Calculated properties

[vdW-DF3-opt2] FeWP2 (P63/mmc) (remark: doubtful: the average over energy may be far from the value at the Fermi level itself, and can even change the other way): D(E) averaged from about 0.4 eV below to about 0.4 eV above EF = 0.708 states/eV per atom
[GGA-PBEsol] Ba2SrY3Ag3Ga3 (Imm2): D(E) averaged from about 0.4 eV below to about 0.4 eV above EF = 0.705 states/eV per atom
[r²SCAN] Cr2C (Fddd): D(E) averaged from about 0.4 eV below to about 0.4 eV above EF = 0.740 states/eV per atom
[SCAN+rVV10] Ba2AgAuIn (Pmmn): D(E) averaged from about 0.4 eV below to about 0.4 eV above EF = 0.595 states/eV per atom
[rev-vdW-DF2] NbMoSeTe3 (P-6m2), -1.5% uniaxial strain along [1-100]: D(E) averaged from about 0.4 eV below to about 0.4 eV above EF = 0.559 states/eV per atom, elastic strain energy = 1.765 meV atom⁻¹, axial stress under uniaxial loading (tensile positive) = -1.377 GPa
[r²SCAN] Sc4ZrSe (C2/c): D(E) averaged from about 0.4 eV below to about 0.4 eV above EF = 0.971 states/eV per atom
[MS-PBEl] ZrNb3Se8 (R-3m), +2.4% biaxial strain in the (0001) plane: D(E) averaged from about 0.4 eV below to about 0.4 eV above EF = 0.559 states/eV per atom
[r²SCAN+D3(BJ)] C12H10AgN12 (P-1): D(E) averaged from about 0.4 eV below to about 0.4 eV above EF = 0.080 states/eV per atom